Computed values

We ran RPBE on a C dangling bond (backed by three C, a C on a Si site of the top layer) near the interface of SiO2 on the polar faces of 4H-SiC (model 4) (0.9 Å into the 4H-SiC from interface 1, the Si face, (0001), of 4H-SiC against SiO2, total charge 0, reaction: C-H → bare C + H in a nearby bond) (remark: one path at one site in one model; the same calculation in HSE06 missed its lab check) and found that its forward energy barrier is 4.36 eV.
We ran r²SCAN on a Si dangling bond (backed by two Si and one O) near the interface of SiO2 on Si(001) (model 3) (0.7 Å into the Si from interface 2, total charge 0, reaction: Si-H → bare Si + H in a nearby bond) (remark: one path at one site in one model; the same calculation in HSE06 missed its lab check) and found that its forward energy barrier is 2.87 eV, its energy of the transition state relative to the final state is 0.74 eV and its ΔE = E_final − E_initial is 2.13 eV.
We ran r²SCAN on an O vacancy near the interface of HfO2/SiO2 on the Si(001) substrate (1.1 Å into the amorphous SiO2 from interface 1, the upper (001) face of Si against SiO2, total charge 0, reaction: Si-Si + HF → Si-F + H-Si) (remark: one path at one site in one model; may include a change elsewhere in the stack; not checked against measurements) and found that its forward energy barrier is 0.88 eV, its energy of the transition state relative to the final state is 3.42 eV and its ΔE = E_final − E_initial is -2.53 eV.
We ran r2SCAN+rVV10 on a regular Zn-O bond near the interface of amorphous HfO2 on amorphous InGaZn4O7 (1.9 Å into the amorphous InGaZn4O7 from interface 2, total charge 0, reaction: Zn-O + H2O → Zn-OH + H-O) (remark: one path at one site in one model; not checked against measurements) and found that its forward energy barrier is 0.85 eV, its energy of the transition state relative to the final state is 0.37 eV and its ΔE = E_final − E_initial is 0.48 eV.
We ran HSE on ordinary oxygen site in the vicinity of the interface of amorphous SiO2 on amorphous InGaZnO4 (5.6 Å into the amorphous SiO2 from interface 1, total charge +1, reaction: O-H → H on another O, sought towards the channel's middle) (remark: one path at one site in one model; not checked against measurements) and found that its forward energy barrier is 0.38 eV.
When ordinary oxygen site in the vicinity of the interface of amorphous HfO2 on amorphous InGaZnO4 (0.7 Å into the amorphous HfO2 from interface 2, total charge +1, reaction: O-H → H on another O, sought towards the channel's middle) is calculated with HSE (remark: one path at one site in one model; the reactants have a lower arrangement; not checked against measurements), the forward energy barrier is 0.12 eV and the ΔE = E_final − E_initial is -0.56 eV.
When a Ga dangling bond with two As and one O back-bond near the Al2O3/Ga-terminated GaAs(001) interface (0.8 Å into the GaAs from interface 1, the upper cation-terminated (001) face of GaAs against Al2O3, total charge 0, reaction: Ga• + H2 → Ga-H + H) is calculated with LC-ωPBE (remark: one path at one site in one model; the released atom ends up bonded, not free; not checked against measurements), the forward energy barrier is 0.81 eV, the energy of the transition state relative to the final state is 1.20 eV and the ΔE = E_final − E_initial is -0.39 eV.
When an N dangling bond (backed by two Si) near the interface of Si3N4 on the polar faces of GaN (2.4 Å into the amorphous Si3N4 from interface 2, the N face, (000-1), of GaN against Si3N4, total charge 0, reaction: N-H + H′2 → N-H′ + HH′) is calculated with r2SCAN+rVV10 (remark: one path at one site in one model; an end point may not be fully relaxed; more than one step, with one saddle converged; the path dips below its start; not checked against measurements), the forward energy barrier is 1.16 eV.
We ran r²SCAN on an As dangling bond (backed by one Al, one Ga and one In) near the interface of Al2O3 on As-terminated In0.5Ga0.5As(001) (1.1 Å into the In0.5Ga0.5As from interface 1, the upper As-terminated (001) face of In0.5Ga0.5As against Al2O3, total charge 0, reaction: As-H → bare As + H on a nearby anion) (remark: one path at one site in one model; not checked against measurements) and found that its forward energy barrier is 0.84 eV.